DFT results

compound  symmetry  functional  shear modulus [GPa]  Young's modulus [GPa]
Ni-Cu-Al compound Ni2CuAl  #164  DFT (r2SCAN)  85  221
Mg-Au-Ga compound MgAuGa  #216  DFT (r2SCAN)  21.9  60.2